Computed values

Nb7Co6 (R-3m) by revPBE -> density of states within about 0.4 eV of the Fermi level 1.059 states/eV per atom